Simulation summary

| compound | system | theory | remark | initial-state ΔBE(Zn 1s) vs. the Zn mean in the defect-free film [eV] | initial-state Zn 1s core-level binding energy shift relative to the same atom in the defect-free structure [eV] |
|---|---|---|---|---|---|
| reduced-density amorphous InGaZnO4 (ρ = 5.24 g cm⁻³) | Zn atom (bonded to 4 O; 3.96 Å from the defect) at an O vacancy holding one H (charge -1; as H on metal; the missing O was bonded to 1 Ga and 2 Zn; nearest metals Zn at 1.6 Å, Ga at 1.7 Å, Zn at 2.1 Å, Zn at 2.8 Å and Zn at 3.7 Å) | r2SCAN meta-GGA | not checked against measurements; a learned potential made the glass; it may ionize in a larger cell; metals trap two of the electrons, and in HSE06 such forms are almost never as stable as charge +1; without the cell's charged background, about 0.2 eV higher per unit of positive charge; with the core hole its sign may differ | -0.20 | -0.10 |